DFT results

We ran rev-vdW-DF2 on Zn(iPr-amd) adsorbed on Cu(111) (iPr-amd: N,N'-diisopropylacetamidinate) and found that its minimum bond length from adsorbed-species zinc to surface copper is 2.47 Å, its Zn-C bond length of the adsorbed species is 2.45 Å, its longest carbon-carbon bond length in the adsorbate is 1.53 Å, its longest Zn–N bond in the adsorbed species is 2.05 Å and its longest C–N bond in the adsorbed species is 1.45 Å.

We ran rev-vdW-DF2//r²SCAN+rVV10 on the etch step (*Si)Si(OH)3 + H2O(g) → *SiH + Si(OH)4(g) (H2O breaking the last Si-Si back bond; once the site has reacted with 2 H2O) on Si(100)-(2×1), with one H on each dimer atom (1.18 nm² cell) (remark: not checked against measurements) and found that its adsorption energy before reaction (negative if bound) is -0.42 eV, its reaction energy from the separated reactants to the separated products is -0.99 eV, its final-state energy before desorption, relative to the separated reactants is -1.33 eV and its energy to desorb the gaseous product is 0.34 eV.

When gaseous MoF3Cl3 (name: trichlorotrifluoromolybdenum) is calculated with ωB97M-V//ωB97X-D3(BJ) (remark: not checked against measurements), the vertical ionisation energy (VIE) is 11.74 eV, the adiabatic ionisation energy is 10.64 eV, the electron affinity (vertical) is 4.69 eV, the adiabatic electron affinity is 5.03 eV and the vertical detachment energy of the anion is 5.25 eV.

When HfO2:C (3.12 cat%) in the monoclinic P21/c phase (fully relaxed Hf31CO64 supercell, one special quasi-random structure) is calculated with r²SCAN+rVV10 (remark: not checked against measurements), the smallest pseudocubic lattice constant is 5.110 Å, the intermediate pseudocubic lattice constant is 5.162 Å and the longest edge of the pseudocubic cell is 5.280 Å.

When MoSi2 (C11b), (103)[010] symmetric tilt GB, S on Mo site (area per solute atom of 0.99 nm²) is calculated with RPBE (remark: not checked against measurements), the Rice-Wang change in cleavage work per impurity atom (negative when embrittling), impurity left in place on cleavage is -4.74 eV.

When one CO2 molecule in organosilicate glass (SiCOH) with CH3/Si = 1/3 (Si30C10O55H30 model) (bottleneck aperture in one simulation box, ringed by 11 Si and 11 O atoms, centered 2.1 Å from the closest atom of the empty glass, 2.34 Å O-to-H closest contact) is calculated with PBE0-D3(BJ) on r²SCAN+rVV10 geometries (remark: not checked against measurements; the glass is a bond-switching model), the activation energy of permeability (peak of the lowest-barrier path across the glass, gas-phase reference) is 0.38 eV and the activation energy for diffusion, from the most stable site to the top of the easiest path through the glass is 0.79 eV.

When gaseous SiH2(NHtBu) (name: (tert-butylamido)dihydridosilicon) is calculated with ωB97X-D3(BJ), the centre-to-ligand Si–H distance is 1.494 Å, the r(Si-N) is 1.723 Å, the H–Si–H valence angle is 110 degrees, the θ_min(H–Si–N) is 105 degrees and the θ_max(H–Si–N) is 111 degrees.

When an In atom (bonded to 6 O; 2.96 Å from the defect) at interstitial H (charge -1; as H on metal; nearest metals In at 1.7 Å, Ga at 2.3 Å, In at 3.0 Å, Ga at 3.2 Å and Ga at 3.2 Å) in amorphous InGaO_x (In/Ga = 3/1) is calculated with HSE06 on r²SCAN geometries (remark: such values missed their lab check, which had only other elements; a learned potential made the glass; the structure isn't a minimum in HSE06; usually not the lowest form at this charge; includes a lasting rearrangement of the glass), the QCC C_Q for In-115 is 353 MHz.

When Zn at the (11-22)[1-100] symmetric tilt grain boundary in hcp Ru (substituting for Ru, 1.06 solute atoms per nm²) is calculated with PBEsol + Landauer transport (remark: the same calculation in r2SCAN missed its lab check on pure metals' clean boundaries; may not be converged), the solute contribution to the specific grain boundary resistance is 0.084 fΩ m², the area-normalized resistance is 0.478 fΩ m², the R̄ is 44.4 % and the specific Landauer conductance (per unit area) is 0.9298 ×10¹⁵ S/m².

When the complex stacking fault (CSF) on (111) in cubic Ir3Ta (Pm-3m) (fault vector 1/6[11-2]) is calculated with LDA on r²SCAN geometries (remark: the same calculation in r2SCAN missed its lab check), the fault energy per unit area is 848 mJ/m².

When a free-standing [110] nanowire (d = 1.07 nm) of cubic RhSi (P213) (46 atoms per unit cell, composition Rh23Si23) is calculated with r2SCAN (remark: not checked against measurements), the energy ΔE above the bulk crystalline phase (T = 0 K) is 0.580 eV per atom and the energy relative to bulk, normalised to the nominal surface area (T = 0 K) is 1.93 J/m².

We ran r²SCAN + Landauer transport on carbon interstitial at the 40.5° asymmetric Σ23 grain boundary (5 -14 3)/(-5 -13 6) in body-centered cubic molybdenum (site ranked 2 of 82 by stability with a machine-learned interatomic potential (1 = most stable), 0.66 solute atoms/nm²) (remark: this method missed its lab check on pure metals' clean boundaries) and found that its solute contribution to the specific grain boundary resistance is 0.074 fΩ m², its area-normalized resistance is 1.00 fΩ m², its average electron reflection coefficient, incident from the (5 -14 3) grain is 55.3 %, its average electron reflection coefficient, incident from the (-5 -13 6) grain is 54.6 % and its specific Landauer conductance (per unit area) is 0.5487 ×10¹⁵ S/m².

When a free-standing [111] nanowire (d = 1.26 nm) of cubic CoAl (Pm-3m) (54 atoms per unit cell, composition Al27Co27) is calculated with PBEsol, the average bond length change upon relaxation from the ideal cut is -0.6 % and the maximum wire width measured from nucleus to nucleus is 11.4 Å.

We ran scalar-relativistic r²SCAN on a neutral Fe atom interacting with a neutral Hf atom in vacuum (stationary Fe atom bombarded by Hf at the stated lab energy, classical treatment, repulsive wall only, lowest state found) (remark: not checked against measurements) and found that its nuclear stopping cross-section εn at an incident energy of 420 eV is 574 eV Å², its nuclear stopping cross-section εn at an incident energy of 1259 eV is 1160 eV Å², its nuclear stopping cross-section εn at an incident energy of 4196 eV is 2290 eV Å² and its nuclear stopping cross-section εn at an incident energy of 12589 eV is 3820 eV Å².

We ran rev-vdW-DF2 on CH adsorbed on Rh(111) already carrying 11.9 O adatoms per square nanometre (cell cross-section 1.01 nm^2) and found that its minimum bond length from adsorbed-species carbon to surface rhodium is 1.95 Å and its C-H bond length of the adsorbed species is 1.10 Å.

When a Zn atom (bonded to 4 O at 1.92 to 2.16 Å) in amorphous In-Ga-Zn oxide (In:Ga:Zn = 1:3:2) (defect-free, quenched sample 5) is calculated with r²SCAN with semicore states (remark: such values missed their lab check; a learned potential made the glass), the ⁶⁷Zn C_Q is 24.6 MHz.

We ran ωB97M-V//ωB97X-D3(BJ) on the gas-phase dissociation AlMe2(NMe3)⁺ → AlMe(NMe3)⁺ + CH3 (remark: not checked against measurements) and found that its 0 K dissociation energy is 3.75 eV.

We ran TASK on vacant N site near the boundary between SiO2 and GaN(1-100) (3.4 Å into the GaN from interface 2, site bonded to 4 Ga) (remark: one site in one model; shallow levels aren't counted) and found that its preferred charge state in the p-type limit (Fermi level at the GaN VBM) is 3 e and its stable charge state for the Fermi level at the GaN conduction band minimum is -1 e.

When the gas-phase dissociative electron attachment e⁻ + SiMeBr3 → SiBr3⁻ + CH3 is calculated with r²SCAN-D4//ωB97X-D3(BJ) (remark: not checked against measurements), the thermochemical onset at 0 K is 0.60 eV.

We ran PBEsol on rescaled r²SCAN geometries on an isolated 1.95 nm thick (100) slab of cubic IrAl (Pm-3m) (13 atomic layers, symmetric Al termination) (remark: not checked against measurements; the relaxation wasn't fully converged) and found that its excess energy with respect to bulk at 0 K with metallic aluminum as the reference for surplus atoms is 0.152 eV per atom and its excess energy per unit nominal surface area at 0 K with metallic aluminum as the reference for surplus atoms is 1.77 J/m².

When the Br⁻ + CHI2⁺ ion-pair channel of gas-phase CHBrI2 under electron impact is calculated with PBE0-D3(BJ)//ωB97X-D3(BJ) (remark: not checked against measurements), the thermochemical onset at 0 K is 6.99 eV.

We ran rev-vdW-DF2//r²SCAN+rVV10 on O-covered cubic TaN(100) at a coverage of 1.3 O atoms/nm², starting from the clean surface (0.77 nm^2 surface supercell) (remark: a rebuilt layer, which a real surface needn't reach; the starting surface has a lower form) and found that its work function is 4.31 eV and its shift in work function (ΔΦ) caused by the surface modification is 0.79 eV.

We ran r2SCAN on an O atom (bonded to 2 In, 1 Ga and 1 Zn; 3.25 Å from the defect) at an O vacancy holding one H (charge -1; as H on metal; the missing O was bonded to 3 In and 1 Zn; nearest metals Ga at 1.6 Å, In at 1.7 Å, In at 2.4 Å, Zn at 3.0 Å and In at 3.6 Å) in amorphous 2:1:1 indium-gallium-zinc oxide (remark: such values missed their lab check; a learned potential made the glass; metals trap two of the electrons, and in HSE06 such forms are almost never as stable as charge +1) and found that its oxygen-17 quadrupolar coupling C_Q is -3.71 MHz and its asymmetry ηQ of the quadrupole coupling tensor is 0.74.

We ran r²SCAN ΔSCF on r²SCAN+rVV10 geometries on a surface Hf atom (bonded to 6 O, and to O of the adsorbate; 1.3 Å below the adsorbate-free surface's top heavy atom; one of 2 alike) beside intact adsorbed HCOOH on clean monoclinic HfO2(-111) slab (surface concentration Γ = 0.76 nm⁻²) (remark: its lab check passed, but had no case like this; at best metastable, as a reacted form is lower; less sure for a transition metal in a compound) and found that its Hf 4f7/2 relative binding energy (substrate line set to zero) is 0.05 eV, its initial-state component of the Hf 4f7/2 binding energy shift with respect to the substrate line is -0.06 eV and its final-state component of the Hf 4f7/2 CLS (referenced to the substrate line) is 0.11 eV.